Formula, System, Theory, Remark, Result
"rearranged form of bare monoclinic HfO2(001), then modified (added HCl: 0.9 per nm²)", "recoil ejection of Hf from the surface, out-of-plane outward kick to Hf, surface bonds 5 Hf-O and 1 Hf-Cl, 1.97 Å below the highest atom, 1.06 nm² cell, T 0 K", r2SCAN molecular dynamics, "not checked against measurements; it probably comes clear as an ion, and the cost of making it neutral is counted; may be off, as the trajectory didn't conserve energy well; it passes close to another atom", recoil ejection threshold for Hf leaving as HfClO2 17.1 eV
H-capped Si0.5Ge0.5(100)-(2×1) surface (one H per dimer atom) to which 1.6 O per nm² have been added, "recoil ejection of SiO2 from the surface, kick along the outward normal to the group SiO2 as a whole with ligands that it shared with its neighbours, which has 1 Si-Si, 1 Si-Ge and 2 O-Si bonds to the surface and whose Si lies 2.70 Å below the highest atom, 1.22 nm² cell at 0 K", r2SCAN molecular dynamics, not checked against measurements; it passes close to another atom; the threshold for a recoil of one of its atoms alone could be quite different, recoil ejection threshold for Si leaving as SiO 13.0 eV
"Si(100)-(2×1), with one H on each dimer atom, then modified (added HCl: 5.1 per nm²)", "recoil ejection of SiH3 from the surface, kick along the outward normal to the group SiH3 as a whole, which has 1 Si-Si bond to the surface and whose Si lies 2.39 Å below the highest atom, 1.18 nm² cell at 0 K", r2SCAN molecular dynamics, "this method missed its lab check on differences between elements' cohesive energies; may be off, as the trajectory didn't conserve energy well; the threshold for a recoil of one of its atoms alone could be quite different", critical recoil energy 3.90 eV; recoil threshold energy normalised by the frozen-atom removal energy 1.38
Cl/Mo(100) at a coverage of 1.3 atoms/nm², "recoil ejection of Cl from the surface, outermost Cl atom with 2 Cl-Mo bonds to the surface, recoil along the outward surface normal, 0.79 nm² cell, 0 K", r2SCAN molecular dynamics, this method missed its lab check on differences between elements' cohesive energies; the fragment may still share charge with the slab where its flight was stopped, critical recoil energy 4.74 eV; recoil threshold energy normalised by the frozen-atom removal energy 1.02